BaMgZn2Al (space group I-4m2), (001) surface, terminated by Zn over MgAl by r2SCAN meta-GGA -> electron work function 4.14 eV
ordered In1.5Ga0.5O3 (space group R-3), In-site Mg (MgIn) by r2SCAN with HSE06 band edges (remark: further charges may be stable) -> unpaired electron count at charge +2 1, unpaired electron count at charge 0 1, unpaired electron count at charge -1 0.00
CaRu2As2 (space group I4/mmm), (101) surface, terminated by As over Ru by r2SCAN meta-GGA -> directionally averaged tensile surface stress 1.3 N/m
famatinite Cu3SbS4 (space group I-42m), dilute Al solute by r2SCAN meta-GGA (remark: it replaces Sb; with a chemical potential of -0.85 eV for the replaced atom) -> dissolution energy from the elemental solute -3.59 eV
silicon, N–H defect pair (N_Si–H_i) by HSE06 hybrid DFT -> M_tot (q = 0) 0 μB
C0.931Si0.069 (space group Fd-3m), random alloy by r2SCAN meta-GGA -> ΔE_mix 242.2 meV/atom, interaction parameter Ω 3.758 eV per shared site, calculated density 3.47 g/cc, excess volume relative to Vegard's law -0.1 %
spinel ZnSc2S4, S interstitial (S_i) by r2SCAN with HSE06 band edges -> ZPL energy for electron capture by the +1 charge state 1.13 eV, relaxation energy for electron capture in charge state +1 0.45 eV, mean phonon energy of the q → q − 1 electron-capture transition with q = +1 34 meV, lower-bound estimate of the Huang–Rhys parameter S for electron trapping in charge state +1 13.0, classical barrier for nonradiative electron capture in the +1 charge state 0.26 eV, PL band maximum ħω_max for radiative capture of a CBM electron in charge state +1 0.69 eV
ThAu2Ge2 (space group I4/mmm), (103) surface, terminated by Au over Ge by r2SCAN meta-GGA -> directionally averaged tensile surface stress 2.7 N/m
luzonite-type In0.25Ga0.75P, neutral vacancy on the In sublattice (VIn), μ_In at the In-rich limit by r2SCAN meta-GGA -> formation energy 4.43 eV
ordered In0.75Al0.25P (space group P-43m), (100) surface, terminated by half a plane of In over 2 P, from the bulk band edges by r2SCAN meta-GGA -> EA 3.35 eV
LuBiO3 (space group C2/c), N on O's site, site 8f at 0.08 0.17 0.08 by HSE06 hybrid DFT -> trap level E_t − E_v (3+/2+) 1.19 eV, trap depth E_c − E_t (3+/2+) 2.91 eV, trap level E_t − E_v (0/−) 1.67 eV, trap depth E_c − E_t (0/−) 2.43 eV
TaNi2Te2S (space group P21/m) by r2SCAN+rVV10 -> area-normalized exfoliation energy 22.4 meV Å⁻², exfoliation energy per atom 71 meV/atom, N(E_F) of the monolayer 0.51 per eV per atom, work function of the layer 4.83 eV, monolayer thickness excluding van der Waals radii 3.92 Å
CuCo(PO4)2 (space group P21/m) by r2SCAN meta-GGA -> V/N 11.8 Å3/atom
Mg2VO4 (space group I41/amd), (110) surface, terminated by half a plane of Mg2O4 over V by r2SCAN+U -> outward displacement of the outermost O atoms relative to the slab centre 0.21 Å, outward displacement of the outermost Mg atoms relative to the slab centre -0.54 Å
CsTmS2 (space group R-3m), S interstitial (S_i) by r2SCAN+rVV10 with HSE06 band edges (remark: further charges may be stable) -> ZPL energy for electron capture by the +2 charge state 2.56 eV, relaxation energy for electron capture in charge state +2 1.26 eV, PL band maximum ħω_max for radiative capture of a CBM electron in charge state +2 1.31 eV, FWHM at 300 K of the luminescence from electron capture by a centre of charge +2 0.63 eV
DyPSe3S (space group P-1), Se-site Br (BrSe), Wyck. 2i, x/a = 0.43, y/b = 0.26, z/c = 0.38 by HSE06 hybrid DFT (remark: 4f levels left out) -> trap level E_t − E_v (+/0) 1.30 eV, trap depth E_c − E_t (+/0) 0.83 eV, trap level E_t − E_v (0/−) 1.35 eV, trap depth E_c − E_t (0/−) 0.77 eV